First-principles data

| compound | space group | functional | result |
|---|---|---|---|
| orthorhombic U₂Re₂Os | Cmcm | DFT (r2SCAN) | density 19.80 g/cm3; cohesive energy 6.78 eV per atom; DOS at the Fermi level 0.779 per eV per atom |
| orthorhombic SnRuS | Pmn2₁ | DFT (r2SCAN) | density 7.70 g/cm3; energy relative to competing phases 30 meV per atom; cohesive energy 4.57 eV per atom; DOS at the Fermi level 0.08 per eV per atom |
| tetragonal Sc₂VIr₅B₂ | P4/mbm | DFT-PBE | density 13.70 g/cm3; energy relative to competing phases 22 meV per atom; cohesive energy 7.04 eV per atom; DOS at the Fermi level 0.47 per eV per atom |
| orthorhombic Zr₃P | Cmcm | DFT (r2SCAN) | density 6.32 g/cm3; cohesive energy 6.03 eV per atom; DOS at the Fermi level 0.746 per eV per atom |
| trigonal CoZrBr₆ | P-31c | r²SCAN+U | density 4.20 g/cm3; energy relative to competing phases 4 meV per atom |
| RbScCl3 | P63/mmc | DFT-PBE | density 2.75 g/cm3; energy relative to competing phases 23 meV per atom; cohesive energy 3.82 eV per atom; DOS at the Fermi level 0.46 per eV per atom |
| LiCuO2 | P21/c | DFT (r2SCAN) | density 4.63 g/cm3; cohesive energy 4.01 eV per atom |
| orthorhombic NbV₃O₈ | Immm | r²SCAN+U | density 4.96 g/cm3 |
| Fe2Si2O7 | C2/m | DFT (r2SCAN) | density 3.96 g/cm3; energy relative to competing phases 66 meV per atom; cohesive energy 5.85 eV per atom |
| monoclinic KTlO | C2/m | DFT-PBE | density 5.79 g/cm3; energy relative to competing phases -86 meV per atom; cohesive energy 2.96 eV per atom |
| TiOs3 | Pm-3m | DFT-PBE | density 17.56 g/cm3; energy relative to competing phases 229 meV per atom; cohesive energy 7.75 eV per atom; DOS at the Fermi level 1.35 per eV per atom |
| trigonal Ra₃Ba₅Pb₄ | P-3m1 | r²SCAN+rVV10 | density 7.02 g/cm3; energy relative to competing phases 45 meV per atom; cohesive energy 3.04 eV per atom; DOS at the Fermi level 0.09 per eV per atom |
| LiY2S2F3 | P4mm | DFT (r2SCAN) | density 4.01 g/cm3; energy relative to competing phases 34 meV per atom; cohesive energy 5.57 eV per atom |
| monoclinic Sr₂MnSbO₆ | C2/m | DFT (r2SCAN) | density 5.95 g/cm3; energy relative to competing phases 6 meV per atom; cohesive energy 5.12 eV per atom |
| ScMnNiSb2 | I212121 | DFT (r2SCAN) | density 6.39 g/cm3; energy relative to competing phases 114 meV per atom; cohesive energy 3.97 eV per atom; DOS at the Fermi level 0.35 per eV per atom |
| monoclinic K₂Zn₃InAs₄ | Cm | r²SCAN+rVV10 | density 4.71 g/cm3; energy relative to competing phases 22 meV per atom; cohesive energy 2.63 eV per atom; DOS at the Fermi level 0.20 per eV per atom |